Computed values

formula	symmetry	theory	remark	electrons' distance to the next band at their edge [eV]
Na4CO4	I-42m, #121	a calculation of effective masses (r2SCAN on HSE06's structure, without spin-orbit coupling)	or more	5.00
TeO3	R-3c, #167	r2SCAN+rVV10	or more	5.00